Simulation summary

formula, case, functional, remark, result
a-SiO2 (4.1 OH/nm²), "reaction benzotriazole → C6H4N3* + H* (by N-H scission, opening one of the surface's Si-O bonds), supercell area of 1.45 nm²", HSE06-D3(BJ)//r2SCAN+rVV10, r2SCAN+rVV10 missed its lab check on barriers; one patch of a glass that a learned potential made; the slab has a lower form, Ea from the adsorbed state 2.02 eV; ΔETS (vs. separated reactants) 0.47 eV
silicon (100)-(2×1) with a single fluorine on each dimer atom, "etch step (*Si)2(*SiF)Si• + PF5(g) → (*Si)2(*SiF)SiF + PF4(g) (the dangling bond taking F from PF5), cell area 1.18 nm²", HSE06-D3(BJ)//r2SCAN+rVV10, this method missed its lab check on barriers; its electronic state is in doubt; semilocal DFT tends to lower or remove radicals' barriers; the path was followed in a higher electronic state, intrinsic activation energy (relative to the adsorbed reactant) 0.78 eV; apparent activation barrier relative to the separated reactants 0.48 eV; reverse barrier from the adsorbed products 0.02 eV
"(001)-(2×1) surface of Si0.5Ge0.5 strained to silicon (−2.0%), hydrogen-terminated away from the reaction site", "reaction SiHCl3(g) → SiHCl2* + Cl* (dissociative adsorption) at the two atoms of one dimer (bare Si and bare Si), surface supercell of 2.36 nm²", RPBE//r2SCAN+rVV10, r2SCAN+rVV10 missed its lab check on barriers; one random arrangement of the alloy, "activation barrier from the adsorbed state 0.20 eV; relative energy of the transition state (zero = separated reactants) 0.49 eV; reverse barrier 1.88 eV; Ea,overall (largest energy increase from any state to a later one) 0.49 eV"